First-principles data

Crystal  Symmetry  Theory  Result
AgMg2GaSe4  I-42m  HSE  calculated minimum direct band gap 2.53 eV; calculated fundamental gap including spin–orbit effects 2.44 eV
CaMgO2  Pmmn  HSE  calculated minimum direct band gap 5.95 eV
K2CuAs  Cmcm  HSE  calculated minimum direct band gap 2.02 eV; calculated fundamental gap including spin–orbit effects 1.87 eV
ScCrTeO₆  P3̄1c  HSE  calculated minimum direct band gap 4.31 eV; theoretical density 5.31 g/cm³; formation energy ΔEcp relative to the most competing phases 21 meV per atom